We ran LAK on r2SCAN geometries on an O atom (bonded to 1 In and 3 Zn; 3.67 Å from the defect) at interstitial H (charge -1; as H on metal; nearest metals In at 1.9 Å, In at 2.0 Å, In at 2.9 Å, Zn at 3.1 Å and Zn at 3.4 Å) in In-Zn-O in the amorphous phase (In:Zn at. ratio 5:1) (remark: such values missed their lab check; a learned potential made the glass; usually not the lowest form at this charge) and found that its ¹⁷O quadrupolar coupling constant C_Q is 1.76 MHz.

We ran B3LYP-D4/C-PCM on the third transition state in the aqueous cleavage of the Si-O bond of SiF3-OGa(OH)2(H2O) (a cluster model of a silicate of Ga) by acid hydrolysis with H3O⁺ (3 further explicit waters, etchant at 1 mol/L, associative path; at this point: 2 H transfers) and found that its silicon–oxygen separation along the bond to the leaving group is 1.655 Å and its magnitude of the unstable-mode frequency is 406 cm^-1.

When the nitrogen-vacancy pair (N(C)–V(C)) in 3C-silicon carbide (3C structure, net charge -1, Cs-symmetric geometry) is calculated with PBEsol at r2SCAN's lattice, the mean N–Si distance (defect N to 3 Si neighbours) is 1.805 Å.

We ran RPBE on Y/Rh(111) (single adatom) (remark: the same calculation in r2SCAN+rVV10 missed its lab check on barriers) and found that its activation energy for adatom hopping along the easiest direction is 0.162 eV.

When atomic N adsorbed on Al/Cu-terminated θ-CuAl2(101) is calculated with rev-vdW-DF2 (remark: this method missed its lab check; the surface itself rearranges), the E_f (vs. NH3(g), H2(g)) is -0.44 eV.

We ran r2SCAN on Mg on Ga's site at the P core of the 30° Shockley partial in GaP (F-43m) (Burgers vector 1/6⟨112⟩, line along ⟨110⟩, glide plane (111), core structure: glide set, with its core atoms paired along the line, one defect per 15.4 Å of line) and found that its dNN(Mg), bulk, q = -1 is 2.46 Å and its Lowdin charge of Mg, bulk defect in charge state -1 is 1.44 e.

We ran PBEsol on HSE06 geometries on Pd on Ga's site in wurtzite GaN (P63mc) (charge +1, spin 1, about C3v symmetry, nucleus: Ga with 4 N at 1.93 to 2.00 Å, 3.23 Å from the atom with the most spin, mean of 3 alike) and found that its nuclear quadrupole coupling constant (NQCC) of gallium-69 is 15.6 MHz and its spin density integrated over the atom's Voronoi cell is 0.005 electrons.

We ran r2SCAN on an O atom (bonded to 2 In, 1 Ga and 1 Zn; 2.64 Å from the defect) at an O vacancy with one H 2.9 Å away (charge -1; as H on metal; the missing O was bonded to 2 In, 1 Ga and 1 Zn; the metals nearest to the vacant site are In at 1.4 Å, Ga at 1.7 Å, In at 2.5 Å, Zn at 2.5 Å and In at 3.6 Å) in non-crystalline In–Ga–Zn oxide with [In]:[Ga]:[Zn] = 3:1:1 (remark: such values missed their lab check; a learned potential made the glass; metals trap two of the electrons, and in HSE06 such forms are almost never as stable as charge +1) and found that its ¹⁷O quadrupolar coupling constant C_Q is -2.93 MHz and its quadrupole asymmetry parameter η is 0.52.

We ran r2SCAN+rVV10 on the reaction Y-O-H* + SiMe3(NMe2) → Y-O-SiMe3* + HNMe2 (next cycle's ligand exchange; following O-H* + YCp3 → O-Y(C5H5)2* + CpH and then O-Y(C5H5)2* + H2O → O-Y(C5H5)(OH)* + CpH and then O-Y(C5H5)(OH)* + H2O → O-Y(OH)2* + CpH; the grafted Y is bonded to three O and one OH of the surface) on α-cristobalite SiO2(101) surface with 4.9 single silanol groups/nm² (lateral cell size 1.63 nm²) (remark: a surface group had already gained or lost an atom, unlike in the equation; the reference surface relaxed to a lower form; the starting fragment isn't quite the equation's) and found that its vacuum-referenced highest occupied level of the unreacted slab is -6.70 eV, its vacuum-referenced LUMO level of the slab prior to the reaction is -1.49 eV, its post-reaction HOMO level of the slab relative to E_vac (any gaseous by-product removed) is -6.65 eV and its E_LUMO − E_vac of the slab after reaction, with any gaseous byproduct removed is -1.36 eV.

When an additional F atom in a-Ta4N (in one cell, at the highest saddle of the easiest endless path, with nearby atoms Ta 2.11, Ta 2.15, Ta 2.25, Ta 2.34 Å away) is calculated with r2SCAN (remark: a learned potential made the glass; no mode is imaginary here, as the unstable one also moves the host), the lowest of the three F vibrational frequencies with host atoms fixed is 169 cm^-1, the middle of the three F normal-mode frequencies in a rigid host is 297 cm^-1 and the fluorine vibrational wavenumber in the fixed host (highest of three modes) is 439 cm^-1.

When a boron dopant on an indium site in InAl7N8 (Cm, no. 8) (chemically ordered alloy) is calculated with DD-RSH-CAM, the shortest B–N bond length, q = +1 is 1.53 Å and the boron displacement from the lattice site in the +1 charge state is 0.52 Å.

We ran HSE06 at r2SCAN's lattice on the hafnium-silicon pair (Hf(Zr)–Si(Zr)) in monoclinic zirconium dioxide (charge -1, C1 symmetry, local vibrational mode: the 2nd highest of 2, mainly a stretch of O-Si) (remark: its lab check passed, but had no case like this; may lie within the host's longitudinal optical band) and found that its wave number within the harmonic approximation is 863 cm^-1.